K on Mo's site in 2H-MoSe2 (P63/mmc) was studied in DD-RSH-CAM, where its shortest K–Se separation, defect charge +1 equals 2.75 angstrom, its Δr(K) from the lattice site, q = +1 equals 0.67 angstrom, its shortest K–Se separation, defect charge 0 equals 2.75 angstrom, its Δr(K) from the lattice site, q = 0 equals 0.48 angstrom, its shortest K–Se separation, defect charge -1 equals 2.79 angstrom and its Δr(K) from the lattice site, q = -1 equals 0.04 angstrom.